Cs2CrSnCl6 in I4/mmm
functional: HSE
calculated band gap: 1.6 eV

Pd3CdPbS2 in R-3m
functional: r²SCAN
calculated band gap: 0.0 eV

Cd3Te2Br2 in P-4m2
functional: r²SCAN+rVV10
formation energy: -0.7 eV per atom

NZP-type CsZr2(PO4)3
functional: r²SCAN+rVV10
formation energy: -3.0 eV per atom

TlInTe in P-3m1, wavelength: 633, thickness: 10
functional: r²SCAN+rVV10
chroma C*: 5
share of sunlight that a flat surface absorbs: 47 %
share of daylight that a film 10 nm thick passes: 12 %
width of the hyperbolic range of photon energy: 0.00 eV

YCu3Te3 in R-3
functional: r²SCAN+rVV10
volume: 23 Å³ per atom

BaAuGe in P63/mmc
functional: r²SCAN+rVV10, from the Fermi surface
mean plasma frequency: 4.38 eV

AgZnVO4 in I-4
functional: G0W0 from r²SCAN
calculated excess of the least direct gap over the band gap by G0W0, before the exciton: 0.16 eV

HfTaH3 in P4/nmm, element: H
functional: PET-OMat, harmonic (on a structure that the potential relaxed and DFT didn't)
lowest optical phonon at Γ (negative if imaginary) by a learned potential: 81 cm⁻¹
highest phonon at Γ without the LO shift by a learned potential: 1360 cm⁻¹
lowest phonon among the waves that double the cell (negative if imaginary) by a learned potential: 36 cm⁻¹
most imaginary phonon (negative, or 0 if there is none) by a learned potential: 0 cm⁻¹
top of the phonon spectrum by a learned potential: 1398 cm⁻¹
mean phonon frequency by a learned potential: 786 cm⁻¹

KSb5S8 in Pc
functional: r²SCAN+rVV10
volume: 26 Å³ per atom

Mg4BeSi10O25 in Ccc2
functional: r²SCAN
electronic permittivity: 2.26
lowest optical vibration at Γ: -10 cm⁻¹
highest vibration at Γ, with the longitudinal shift: 1276 cm⁻¹

ordered GaSb0.25As0.5P0.25 in I-42m
functional: HSE
net magnetic moment: 0.0 μB per atom